Computed values

- Sn<sub>3</sub>HfSe<sub>6</sub>S<sub>2</sub>, free-standing 2D crystal: PBEsol electron affinity 5.83 eV
- Na4SeS in P4/mmm: HSE06@PBE calculated VBM–CBM gap 3.17 eV
- tetragonal Co<sub>3</sub>IrRu in No. 107, (110) surface plane, 7.4 Å thick layer: PBEsol surface energy γ 3.01 J/m²
- monoclinic W<sub>3</sub>Ti in No. 12, (100) surface plane, 13.4 Å thick layer: EAM (force field) surface energy γ 2.19 J/m²
- orthorhombic Sn<sub>2</sub>ZrSr<sub>3</sub>O<sub>9</sub> in No. 65: PBEsol volume per atom 13.7 A^3/atom
- trigonal Al<sub>2</sub>CS in No. 156: r2SCAN m<sub>e</sub>* 0.40 m₀
- monoclinic MoHfO<sub>5</sub> in No. 6: SevenNet-l3i5 (machine-learned potential) volume per atom 14.3 A^3/atom
- ZrN in P63/mmc, neutral H interstitial, under +0.8% of biaxial strain in the (0001) plane, 36-atom cell, Zr-rich: LAK (remark: doubtful: it includes the strain energy of another functional's geometry) formation energy E<sub>f</sub> 0.63 eV